Formula  System  Method  Remark  c-axis longitudinal acoustic velocity with piezoelectric stiffening [km/s]
wurtzite GaN alloyed with Ca and Nb at 25% and 12.5% of the cation sites, respectively  stress-free, one quasi-random Ga30Ca12Nb6N48 cell  r2SCAN+rVV10  not checked against measurements  5.59